Formula & Space group & Case & Functional & Remark & Result & lab value \\
\hline
Rb$_{2}$BeSnTe$_{4}$ & C2/c & - & r2SCAN+rVV10 & - & V/N 36 Å3/atom & - \\
La$_{3}$Al$_{4}$O$_{7}$ & C2/m & - & r²SCAN & - & ρ 5.82 g/cc; cohesive energy 6.18 eV per atom; DOS at E$_{F}$ 0.13 per eV per atom & - \\
HgInPSe & R3m & - & r2SCAN+rVV10 & - & bulk modulus 62 GPa & - \\
Ti$_{2}$BO & Cmcm & - & r²SCAN & the magnetic order is undecided & highest magnetic moment on any atom 0.30 μB; magnetization 0.00 T; abs(P(E$_{F}$)) 0.00 %; energy gain of the FM state over the most stable alternative spin configuration -1 meV per magnetic atom & - \\
SrSc4O6 & Cmcm & - & r²SCAN & - & formation energy -3.4 eV per atom & - \\
Re$_{6}$OsIr & P$\bar{3}$m1 & - & r²SCAN & - & calculated bandgap 0.0 eV & - \\
YMnCo$_{4}$(10$\bar{1}$0) surface & P$\bar{6}$m2 & - & r²SCAN & - & surface energy 1.9 J/m² & - \\
MgSi$_{2}$B$_{2}$ & P$\bar{3}$m1 & - & DFT-LDA & - & ρ 2.90 g/cc; signed distance to the hull of all other phases (positive above) 86 meV/atom; DOS at E$_{F}$ 0.07 per eV per atom & - \\
MgZnS$_{2}$ & I$\bar{4}$2d & - & HSE & - & largest eigenvalue of the κ$_{l}$ tensor at room temperature (HSE06 + BTE) 15.53 W/(m K) & - \\
MgCrRhS4 & Imma & (101) surface & r²SCAN & - & surface energy 1.1 J/m² & - \\
MnTiO$_{4}$ & Pmc2$_{1}$ & - & r2SCAN+U & without LO-TO splitting & top zone-centre optical mode 812 1/cm & - \\
Hf$_{4}$WMoTe$_{4}$ & Cmmm & - & r2SCAN+rVV10 & - & ρ 10.76 g/cc; signed distance to the hull of all other phases (positive above) 91 meV/atom; cohesive energy 5.69 eV per atom; DOS at E$_{F}$ 0.42 per eV per atom & - \\
CaNb2O6 & Pbcn & - & r²SCAN & - & ρ 4.72 g/cc; signed distance to the hull of all other phases (positive above) -34 meV/atom; cohesive energy 6.66 eV per atom & density 4.72 g/cm³ \\
ScSbSe$_{2}$S & Pnma & carriers: electrons & HSE06 with spin-orbit coupling where it matters, at 300 K & - & m*$_{DOS}$,e (HSE06) 1.36 m0 & - \\
TlRuI$_{3}$ & Pnma & - & r2SCAN+rVV10 & - & formation energy -0.3 eV per atom & - \\
BaMnAlF$_{7}$ & C2/c & - & HSE06, on the structure from r2SCAN+U, of the electrons alone, at long wavelengths & - & birefringence δ 0.005; refractive index 1.493 & - \\